compound  system  method  remark  shortest bond from adsorbate B to surface Ru [Å]
BCl3 adsorbed on the Ru(0001)(2×2)-O surface with O in hcp hollows at 1/4 ML  non-dissociative adsorption, θ = 0.99 nm⁻²  rev-vdW-DF2  at best metastable, as a reacted form is lower in r2SCAN+rVV10  2.18